DFT results

- CuC4NH3I (space group P-1), Ag substituting for Cu, 1 in 4: rev-vdW-DF2 substitution energy 0.2 eV
- Mg2PdO4 (space group Imma), Ca-on-Mg substitution (6-fold site), 1 of 16 replaced: AM05 (remark: doubtful: it includes the strain energy of another functional's geometry) substitution energy 0.3 eV
- La4Ti3O12 (space group R-3), Ta-on-Ti substitution (site 2 of 2), 1 of 6 replaced: rMS-RPBEl (remark: doubtful: it includes the strain energy of another functional's geometry) substitution energy 1.6 eV
- Ta3WIr4 (space group Pmmm), Pt-on-Ir substitution (next to 4 Ir, 6 Ta and 2 W), 1 of 16 replaced: hybrid DFT (HSE06) substitution energy -0.2 eV
- Pt2Al3 (space group P-3m1), Mo substituting for Pt, 1 in 18: rev-vdW-DF2 (remark: doubtful: it includes the strain energy of another functional's geometry) substitution energy 3.6 eV
- ZnO2 (zinc peroxide) (space group Pa-3), In-on-Zn substitution, 1 of 16 replaced: DFT (PBEsol) substitution energy 0.1 eV
- SrPd4Al8 (space group C2/m), Pt-on-Pd substitution, 1 of 8 replaced: r²SCAN+SOC (remark: doubtful: it includes the strain energy of another functional's geometry) substitution energy -0.5 eV
- stannite Cu2ZnGeS4 (space group I-42m), Bi substituting for Zn, 1 in 4: PET-MAD-S 1.6 (machine-learned potential) substitution energy 2.8 eV
- Fe2CoAl4 (space group I4/mmm), Sn-on-Al substitution, 1 of 16 replaced: DFT (PBEsol) substitution energy 0.8 eV
- La3AgSiSe7 (space group P63), As-on-Se substitution (site 1 of 3), 1 of 28 replaced: DFT (PBEsol) substitution energy 2.2 eV
- Pd9Al2Bi (space group P4/mmm), Ag-on-Pd substitution (site 1 of 4), 1 of 36 replaced: hybrid DFT (HSE06) substitution energy 0.7 eV
- Pt2CuAl (space group P4/mmm), Ge-on-Pt substitution, 1 of 16 replaced: DFT (r2SCAN) substitution energy 2.1 eV
- Y4CuSn8 (space group Pmm2), La-on-Y substitution (site 2 of 4), 1 of 8 replaced: r²SCAN+rVV10+SOC (remark: doubtful: it includes the strain energy of another functional's geometry) substitution energy 0.0 eV
- Ga6AlP3As4 (space group Cm), Pb-on-Ga substitution (site 3 of 6), 1 of 18 replaced: SevenNet-l3i5+D3(BJ) (machine-learned potential) substitution energy 1.5 eV
- anticotunnite lithium oxide, Si-on-Li substitution (4-fold site), 1 of 32 replaced: SCAN+rVV10 (remark: doubtful: it includes the strain energy of another functional's geometry) substitution energy 4.5 eV
- Cs2Tl3Br5 (space group C2/m), Zn-on-Tl substitution (6-fold site), 1 of 9 replaced: DFT (PBEsol) substitution energy 1.6 eV